First-principles data

| Crystal | Space group | System | lab value | Theory | Result |
|---|---|---|---|---|---|
| trigonal Cr₅Te₈ | P3̄m1 | +1% biaxial strain in the (0001) plane | - | PET-OMat-S (machine-learned potential) | volume 25.4 Å³/atom |
| YGe2SbTe5 | P3m1 | on the lattice of ScGe2SbTe5 | - | HSE03 | theoretical smallest direct gap 0.675 eV |
| CaCu5-type LaCo5 | P6/mmm | +2.4% biaxial strain in the (11-20) plane | unstrained LaCo5 (CaCu5 type, P6/mmm): saturation moment per atom 1.18 μB | vdW-DF-C09 | net magnetic moment 1.10 μB/atom |
| Mg3P2 | P-3m1 | - | - | r2SCAN | mean electron effective mass 0.34 m_e |